Computed values

Formula	Space group	System	Method	Result
GaVS2Se2	P2/m	+1.8% shear strain between [010] and [100]	PBE+D3(BJ)	average nearest-neighbor distance ⟨dNN⟩ 2.417 Å; shortest V–neighbor distance in the first coordination shell 2.343 Å; maximum first-shell V–neighbour separation r_max 2.485 Å
monoclinic ordered As₂S₁.₅Se₁.₅	Cm	-2.25% (100) biaxial strain, out-of-plane dimension fixed	PBE+D3(BJ)	average nearest-neighbor distance ⟨dNN⟩ 2.449 Å; shortest As–neighbor distance in the first coordination shell 2.313 Å; maximum first-shell As–neighbour separation r_max 2.768 Å